Computed values

Q: What does DFT-PBEsol give for a single H adatom on the Ru(10-10) surface (remark: the same calculation in r2SCAN+rVV10 missed its lab check on barriers)?
A: The hopping diffusion barrier in the easiest direction is 0.128 eV.

Q: What does DFT-PBEsol give for Ni/Ag(111) (single adatom, 1.5% biaxial compression) (remark: not checked against measurements)?
A: The hopping diffusion barrier in the easiest direction is 0.068 eV.

Task: estimate the r²SCAN+rVV10 result for a single Na atom adsorbed on monolayer MoS<sub>2</sub> (remark: this method missed its lab check on barriers; may depend on the cell and k-mesh).
Answer: hopping diffusion barrier in the easiest direction 0.103 eV

Task: estimate the HSE06//r²SCAN+rVV10 result for a single Cr atom adsorbed on monolayer hexagonal BN (remark: the same calculation in r2SCAN+rVV10 missed its lab check on barriers).
Answer: hopping diffusion barrier in the easiest direction 0.007 eV